1. MgCd2As2 (P42/nmc): r2SCAN+rVV10 theoretical band gap 0.3 eV
2. WO2 (#14): r2SCAN+U theoretical band gap 0.9 eV
3. Ba3Al2HfO8 (#164): DFT (r2SCAN) theoretical band gap 4.6 eV
4. Cr4Ti5GeO18 (#1): r2SCANh theoretical band gap 2.8 eV